Ag3 Se4 Zr1 (Fmm2) / HSE06 / D(E) averaged from about 0.4 eV below to about 0.4 eV above E_F: 0.565 states/eV per atom
Ca5Zn3 (Fmmm), Ag substituting for Zn (site 2 of 3), 1 in 12 / PBEsol / substitution energy: -0.25 eV
Al1 Ga1 In1 P3 (Pm), neutral Va_In defect (site 1 of 2), supercell size: 24 atoms, reference: pure elements / HSE06 (remark: doubtful: it includes the strain energy of another functional's geometry) / formation enthalpy: 4.88 eV
Ir1 Mo1 O6 Ru1 (P3m1) / HSE06 (remark: doubtful: it includes the strain energy of another functional's geometry) / ΔH_f: -0.98 eV/atom
Cu1 Hf4 Ir3 (I4/mmm) / LDA / D(E) averaged from about 0.4 eV below to about 0.4 eV above E_F: 0.587 states/eV per atom
Al3 Ir2 Rh1 Zr3 (P-62m), (10-10)-oriented surface, film 18.3 angstroms in thickness / LDA (remark: doubtful: it includes the strain energy of another functional's geometry) / specific surface energy: 2.32 J/m²
Ge1 O6 Sc1 Ta1 (P42nm), Pb_Sc defect, 1 of 4 replaced / PBEsol (remark: doubtful) / net spin magnetisation per cell: 0.500 μ_B / highest spin magnetic moment among all atomic sites: 0.095 μ_B
C1 Nb1 Ru1 Zr1 (P-6m2) / r²SCAN / D(E) averaged from about 0.2 eV below to about 0.2 eV above E_F: 0.582 states/eV per atom
Al2 As4 In3 Sb1 (Imm2), (010)-oriented surface, film 8.5 angstroms in thickness / r²SCAN / valence band maximum below the vacuum level: 4.92 eV
delafossite CuAlO2 (R-3m), Pd substituting for Al, 1 in 13 / RS-DDH (remark: doubtful: the run may have ended in a false, metastable or unconverged electronic or spin state) / theoretical largest energy gap near the Fermi level: 1.451 eV / theoretical HOMO-LUMO gap: 0.000 eV / highest spin magnetic moment among all atomic sites: 0.739 μ_B
arsenopyrite-type FeAsTe, (010)-oriented surface, film 12.1 angstroms in thickness / LDA / electron affinity χ: 4.94 eV
TiVSn2S8 (P2/m) / r²SCAN+D3(BJ) / ΔH_f: -0.88 eV/atom
Zr3Co2RhCu3Si6 (F222) / PBEsol / theoretical bandgap: 0.00 eV
Rb2NaNbOF5 (I4mm), S substituting for F (4-fold site), 1 in 20 / r²SCAN+D3(BJ) (remark: doubtful: the average over energy may be far from the value at the Fermi level itself, and can even change the other way) / D(E) averaged from about 0.4 eV below to about 0.4 eV above E_F: 0.274 states/eV per atom
AuAg3 (C2/m) / r²SCAN / separation of the closest pair of atoms: 2.886 angstrom
Pd3 Si4 Sr2 Zn1 (P-4m2) / rev-vdW-DF2 / ΔH_f: -0.61 eV/atom